DFT results

According to GGA-PBEsol, SnPb₅S₃Te₂Se in Cm, No. 8 (remark: doubtful: the gap is so narrow that the bands may be inverted) has a CBM effective mass of 0.11 m_e. At the DFT-LDA level, the neutral P vacancy (next to 1 Nb and 5 Ta) in TaNbP₂ in Pc, No. 7 (32-atom cell, from the pure elements) (remark: doubtful: it includes the strain energy of another functional's geometry) shows an E_f of 4.9 eV. At the optB88-vdW level, a S atom occupying an O lattice site (next to 1 Fe) in K₂NaFeO₃ in Cmme, No. 67 (1 in 12) shows a total spin moment per cell of 0.000 Bohr magnetons and a largest atomic spin magnetic moment of 3.668 Bohr magnetons. According to TASK, the (100) surface of CaTi2Ir2 in I4/mmm (8.4 Å film) has a density of states N(E) averaged over approximately EF ± 0.2 eV of 0.804 states/eV per atom.